DFT results

We ran HSE06+D3 on a sheet of Hf3ZrS8 (space group R-3m) (2 layers) and found that its calculated band gap is 1.94 eV.